Calculated properties

crystal	symmetry	case	functional	remark	result
monoclinic Zr2TiCrN4	P2/m, No. 10	-	HSEsol	-	calculated Eg 0.0 eV
tetragonal Ti2CN	P4/mmm, No. 123	-	DFT (PBEsol)	-	formation energy from the elements -1.5 eV atom⁻¹
hexagonal Ag4CuAl5	P-6m2, No. 187	-2.25% [0001] uniaxial strain	revPBE	-	density of states within about 0.2 eV of the Fermi energy 0.284 states/eV per atom; applied uniaxial stress (σ > 0 for tension) -3.830 GPa
rhombohedral Cd2HfTiO6	R3, No. 146	-	DFT (PBE)	-	conduction-band effective mass 0.43 m_e
LiZnAuSn	F-43m	-	optB86b-vdW	-	density of states within about 0.2 eV of the Fermi energy 0.258 states/eV per atom; avg. Fermi velocity vF 10.34 10⁵ m/s
InGa2AlO6	R3	-	DFT (PBEsol)	without LO-TO splitting	highest optical phonon frequency at Γ 670 cm-1
orthorhombic PbSi2N4	Imma, No. 74	-	GFN1-xTB (tight binding)	-	orientationally averaged effective hole mass (harmonic average) 1.735 m_e; Hill shear modulus 129.4 GPa; E_VRH 314.2 GPa; Poisson's ratio from the Hill-averaged bulk and shear moduli 0.214; isotropic aggregate VP 7.063 km/s
hexagonal MgSe	P6_3mc, No. 186	-	MACE-MPA-0+D3(BJ) (machine-learned potential)	-	volume 26 A^3/atom